Crystal; Symmetry; System; Method; Remark; Result
Au; -; substitutional aluminum dopant (Al(Au)); RPBE; the same calculation in PBEsol missed its lab check; "V_rel -3.3 Å^3; slope of the defect formation energy versus biaxial strain in the (111) plane (tensile positive) 15 meV/%; strain derivative of the defect formation energy under uniaxial tension along [100] 2 meV/%"
the reaction CO2* → CO* + O* on Al-terminated Al3Ti(110); -; -; r²SCAN+rVV10//rev-vdW-DF2; the same calculation in rev-vdW-DF2 missed its lab check; "transition-state energy relative to the adsorbed reactant 0.12 eV; transition-state energy referenced to the vapor-phase reactant -0.74 eV"
an isolated pair of neutral H and V atoms; -; lowest electronic state found; scalar-relativistic r²SCAN; -; "energy of the next electron configuration found above the lowest at 1 Å separation 0.73 eV; energy of the next electron configuration found above the lowest at 1.1 Å separation 0.60 eV; energy of the next electron configuration found above the lowest at 1.2 Å separation 0.50 eV; energy of the next electron configuration found above the lowest at 1.3 Å separation 0.42 eV"
isolated neutral O–Se atom pair; -; lowest electronic state found, unrestricted calculation; scalar-relativistic r²SCAN; -; "difference between the numbers of majority- and minority-spin electrons at 0.45 Å 2; difference between the numbers of majority- and minority-spin electrons at 0.5 Å 0.00; difference between the numbers of majority- and minority-spin electrons at 0.6 Å 0.00; difference between the numbers of majority- and minority-spin electrons at 0.7 Å 2; difference between the numbers of majority- and minority-spin electrons at 0.8 Å 2; difference between the numbers of majority- and minority-spin electrons at 0.9 Å 2"
reaction Mo(OH)* + H* → Mo* + H2O* on Mo(111); -; -; RPBE//rev-vdW-DF2; this method puts whole depositions too far uphill; reaction energy relative to isolated adsorbed species, without coadsorbate interactions 1.31 eV
surface reaction TiNF2_ads → TiNF_ads + F_ads on TiN(100), N/Ti termination; -; -; harmonic transition-state theory on RPBE//rev-vdW-DF2; -; "log10 of the rate constant of the forward reaction in s⁻¹ at 200 °C -8.4; log10 of the rate constant of the forward reaction in s⁻¹ at 300 °C -4.7; log10 of the rate constant of the forward reaction in s⁻¹ at 400 °C -2.0; log10 of the backward rate constant in site⁻¹ s⁻¹ at 300 °C and unit coverages 3.9"
non-crystalline Ga2O3; -; "Ga atom (neighbours O at 1.82, 1.83 and 1.93 Å; nearest metal Ga at 2.90 Å; 2.63 Å from the defect) with the most spin in its sphere at interstitial H (charge 0; as a hydroxyl; nearest metals Ga at 2.4 Å, Ga at 2.6 Å, Ga at 2.6 Å, Ga at 3.2 Å and Ga at 3.2 Å)"; LAK on r²SCAN geometries; "a learned potential made the glass; this form is never the stable one in HSE06"; "s-channel spin population in the atom's projector augmented-wave sphere 0.125 electrons; l = 1 projected spin population in the atom's PAW augmentation sphere 0.107 electrons; d component of the site-projected spin magnetisation (PAW sphere) 0.008 electrons"
CH3CH2CH2CH3 adsorbed on Si-terminated C54-TiSi2(111); -; -; rev-vdW-DF2; this method missed its lab check; "E_ads (negative if bound) -0.37 eV; E_form using CH4 gas and H2 gas as references 1.58 eV"
Ge(111) with one H atom bonded to every first-layer Ge atom; -; reaction Ge-H* + Hf(NMe2)4 → Ge-Hf(NMe2)3* + HNMe2 (ligand exchange on a hydrogen-ended surface), 1.25 nm² supercell; rev-vdW-DF2//r²SCAN+rVV10; not checked against measurements; "Ea from the adsorbed state 0.28 eV; ΔETS with reactants at infinite separation as reference -0.24 eV; energy barrier of the reverse surface reaction, from adsorbed products 0.55 eV; effective energy barrier including the desorption step (largest climb from any state to any later state) 0.37 eV"
fluorinated monoclinic ZrO2(-111), with 18.0 F per nm²; -; ligand transfer F* + GaCl3 → Cl* + GaFCl2, which hands Cl to a top Zr atom (originally bonded to 5 F and 3 O), 1.33 nm² cell; ωB97M-V//r²SCAN+rVV10; "not checked against measurements; the starting site has a lower form; the surface is metastable, as it has a lower form"; energy of adsorption before the reaction step (negative if bound) -1.02 eV
elementary step CH3C(CH3)OH* + * → CH3C(CH3)O* + H* on Rh(111); -; -; harmonic transition-state theory on r²SCAN+rVV10//rev-vdW-DF2; "the same calculation in rev-vdW-DF2 missed its lab check on barriers; the slab's lower magnetic state isn't used"; "log10 of the rate constant of the forward reaction in s⁻¹ at 200 °C 6.8; log10 of the rate constant of the forward reaction in s⁻¹ at 300 °C 7.9; log10 of the rate constant of the forward reaction in s⁻¹ at 400 °C 8.7; log10 of the backward rate constant in site⁻¹ s⁻¹ at 300 °C and unit coverages 3.7"
hydroxylated α-Al2O3(0001) slab bearing 15.3 bridging OH per square nanometer of surface; -; "band of the bend of OH bonded to two Al (the 2nd highest in wavenumber of 3 such; 2 modes per cell) at the reacting site before the step O-H* + O-HfCl3* → (O)2HfCl2* + HCl (earlier: HfCl4 binds at O-H and loses Cl as HCl), 1.4 nm² surface cell"; r²SCAN+rVV10; such values missed their lab check in r2SCAN+rVV10; intensity-weighted mean harmonic frequency 855 1/cm
dissociation of an isolated InH3 molecule into InH2 and H⁻ upon capture of a free electron; -; -; ωB97M-V//ωB97X-D3(BJ); not checked against measurements; reaction threshold energy from thermochemistry at 0 K 2.30 eV
gas-phase dissociative electron attachment e⁻ + 1-C4H8 → CH3CHCHCH2⁻ + H; -; parent molecule: 1-butene; r²SCAN-D4//ωB97X-D3(BJ); not checked against measurements; reaction threshold energy from thermochemistry at 0 K 2.96 eV
AlCl3 adsorbed on the bare (111) facet of Ir; -; not dissociated, surface concentration 0.98E14 cm-2; vdW-DF2; -; shortest interfacial Al-Ir bond, adsorbate Al to substrate Ir 2.50 Å
K adatom (single atom) on defect-free freestanding graphene; -; adsorbed state, relaxed; r²SCAN+rVV10; this method missed its lab check; atom–sheet distance, measured from the sheet's mid-plane 2.57 Å
asymmetric Σ11 (441)/(-2-25) [1-10] tilt grain boundary in face-centered cubic silver; -; -; DFT (r2SCAN); "not checked against measurements; a lower structure may exist; may depend on the cell's size"; ideal work of separation referenced to relaxed pristine surfaces 1.69 J/m²
Co on the Al site at the (101)[010] symmetric tilt grain boundary of θ-CuAl2; -; with 1.08 solute atoms per square nanometre; DFT (PBEsol); "a lower structure of the clean boundary exists; the functionals differ on the solute's moment"; moment on the Co solute atom 0.00 μB
polar orthorhombic (Pca21) Hf0.5Zr0.5O2 with Ge on 6.25% of the cation sites; -; (001) film at -1% biaxial strain, one quasi-random Hf15Zr15Ge2O64 cell, single domain, axis 1 the long one and 3 along the polarization as counted from fluorite; DFT (r2SCAN); not checked against measurements; "second-order elastic constant C11 339 GPa; second-order elastic constant C22 395 GPa; second-order elastic constant C33 405 GPa; second-order elastic constant C23 140 GPa; second-order elastic constant C13 99 GPa; second-order elastic constant C12 140 GPa"
amorphous phase of In-Ga-Zn-O with 3:1:2 cation stoichiometry; -; "O atom (bonded to 2 In and 2 Zn; 2.72 Å from the defect) at interstitial H (charge -1; as H on metal; nearest metals In at 1.8 Å, In at 2.0 Å, In at 2.8 Å, In at 3.0 Å and In at 3.4 Å)"; HSE06 on r²SCAN geometries; "such values missed their lab check; a learned potential made the glass; usually not the lowest form at this charge; includes a lasting rearrangement of the glass"; C_Q(¹⁷O) 1.62 MHz
zirconium nickel phosphide (Zr2Ni12P7); P-6; crystal structure from r2SCAN; r²SCAN + SOC + Boltzmann transport with a constant relaxation time; "the same calculation in r2SCAN missed its lab check on Hall coefficients for a constant mean free path; the mean Hall coefficient's sign depends on the scattering that is assumed; so anisotropic that a polycrystal's value can lie far from the mean"; "ordinary Hall coefficient R0 at 295 K in a weak field parallel to a (negative for electron-like carriers) 5.96 ×10⁻¹⁰ m³/C; 295 K low-field ordinary Hall coefficient (B along c, electrons negative, holes positive) -3.46 ×10⁻¹⁰ m³/C; orientation-averaged normal Hall coefficient at 295 K (low field, negative for n-type conduction) 2.82 ×10⁻¹⁰ m³/C"
Pca2₁ ZrO2 with 12.5% Ti on the cation sites; -; (111) growth plane, -2% biaxial strain, disorder represented by a single quasi-random Zr28Ti4O64 supercell; DFT (LDA); not checked against measurements; "a 5.139 Å; b lattice parameter 4.935 Å; unit-cell edge c 4.963 Å"
the reaction Ru(CH3NC(CH3)NCH2)(Me-amd)(CO)2* → Ru(Me-amd)(CO)2* + CH3NC(CH3)NCH2* on Ru(10-11); -; Me-amd: N,N'-dimethylacetamidinate; r²SCAN+rVV10//rev-vdW-DF2; the same calculation in rev-vdW-DF2 missed its lab check; transition-state energy relative to the adsorbed reactant 0.18 eV
Ge:ZrO2 in the antipolar Pbca phase, 3.12 cation% Ge; -; zero stress, one Zr31GeO64 special quasirandom structure (SQS); HSE06 on r²SCAN+rVV10 geometries; not checked against measurements; calculated band-gap energy (counting any defect levels) 5.03 eV